According to PBEsol, the band of the Si-Cl stretch of Cl bonded to Si (mixed with the motion of the slab's own bonds; one mode per cell) at the reacting site before the step Cl* + H* → HCl(g) (at neighbouring atoms of two dimers in one row (Si-Cl and Ge-H)) on otherwise clean Si(001)-2×1 (2.4 nm² cell) (remark: not checked against measurements) has an integrated IR absorption intensity per cell, polarised along the surface normal of 24 km/mol. According to rev-vdW-DF2, the band of the bend of OH bonded to Hf and Si (mixed with the bend of OH bonded to Si; motion of the slab's own bonds; the higher in wavenumber of 2 such; 2 modes per cell) at the reacting site before the step Hf-O-H* + SiCl4 → Hf-O-SiCl3* + HCl (earlier: HfCl4 binds at O-H and loses Cl as HCl, then H2O replaces the grafted group's Cl with OH, releasing HCl (three times)) on hydroxylated (101) face of α-cristobalite SiO₂ with 4.9 OH nm⁻² present as single silanols (1.6 nm² cell) (remark: not checked against measurements) has an integrated IR absorption intensity per cell, polarised along the surface normal of 16 km/mol.